Simulation summary

formula & case & method & remark & result \\
\hline
conversion of adsorbed CH$_2$C(C)CHO and adsorbed oxygen into adsorbed CH$_2$C(C)CO and adsorbed OH on Ru(10$\bar{1}$5) & - & rev-vdW-DF2 & - & C-H bond length in the transition state (breaking bond) 1.50 Å; r(H···O) of the newly forming bond in the transition structure 1.34 Å; magnitude of the imaginary frequency at the transition state in the rigid-slab approximation 1699 cm-1; q$_{Bader}$(ads) at the TS -1.99 e; zero-point energy correction to the forward activation energy -0.18 eV \\
C$_6$H$_6$* → cyclo[CCHCHCHCHCH]* + H* on the Mo(321) surface & - & rev-vdW-DF2 & - & C-H bond length in the transition state (breaking bond) 1.57 Å; magnitude of the imaginary frequency at the transition state in the rigid-slab approximation 975 cm-1; q$_{Bader}$(ads) at the TS -1.43 e; zero-point energy correction to the forward activation energy -0.18 eV \\
CH$_3$CHC(O)CCHCHC(ads) → CH$_3$CC(O)CCHCHC(ads) + H(ads) on the Ir(111) surface & - & rev-vdW-DF2 & - & C-H bond length in the transition state (breaking bond) 1.50 Å; magnitude of the imaginary frequency at the transition state in the rigid-slab approximation 669 cm-1; q$_{Bader}$(ads) at the TS -0.64 e; zero-point energy correction to the forward activation energy -0.15 eV \\
reaction Rh(hfac)* + O* → Rh(CF3C(O)CC(CF3)O)* + OH* on Rh(111) & hfac: hexafluoroacetylacetonate & rev-vdW-DF2 & - & C-H bond length in the transition state (breaking bond) 1.58 Å; r(H···O) of the newly forming bond in the transition structure 1.13 Å; magnitude of the imaginary frequency at the transition state in the rigid-slab approximation 970 cm-1; q$_{Bader}$(ads) at the TS -1.15 e; zero-point energy correction to the forward activation energy -0.16 eV \\
reaction Ir(EtCp)(cod)* → Ir(cyclo[C(CHCH3)CHCHCHCH])(cod)* + H* on Si-terminated IrSi(011) (axes b < a < c) & cod: 1,5-cyclooctadiene & rev-vdW-DF2 & the barrier may be too low, as DFT didn't follow the whole path; the barrier may be far too high, as the path may not begin at the reactant's lowest pose & C-H bond length in the transition state (breaking bond) 1.80 Å; magnitude of the imaginary frequency at the transition state in the rigid-slab approximation 70 cm-1; q$_{Bader}$(ads) at the TS -0.36 e; zero-point energy correction to the forward activation energy -0.18 eV \\
CH$_3$CCH(ads) → CH$_3$CC(ads) + H(ads) on the Ni(111) surface & - & rev-vdW-DF2 & - & C-H bond length in the transition state (breaking bond) 1.75 Å; magnitude of the imaginary frequency at the transition state in the rigid-slab approximation 785 cm-1; q$_{Bader}$(ads) at the TS -0.56 e; zero-point energy correction to the forward activation energy -0.14 eV \\
H atom transfer from adsorbed CH$_3$C(CH)C(CH$_2$)CH$_2$ to the Al-terminated RuAl(100) surface, leaving CH$_3$C(C)C(CH$_2$)CH$_2$* & - & rev-vdW-DF2 & - & C-H bond length in the transition state (breaking bond) 1.82 Å; magnitude of the imaginary frequency at the transition state in the rigid-slab approximation 708 cm-1; q$_{Bader}$(ads) at the TS -2.89 e; zero-point energy correction to the forward activation energy -0.19 eV \\
CH$_3$OH(ads) → CH$_2$OH(ads) + H(ads) on the W(110) surface & - & rev-vdW-DF2 & - & C-H bond length in the transition state (breaking bond) 1.46 Å; magnitude of the imaginary frequency at the transition state in the rigid-slab approximation 1010 cm-1; q$_{Bader}$(ads) at the TS -0.34 e; zero-point energy correction to the forward activation energy -0.16 eV \\